Calculated properties

| compound | symmetry | method | calculated energy band gap [eV] |
|---|---|---|---|
| Rh2SiAsPTe | P21 | HSEsol | 0.99 |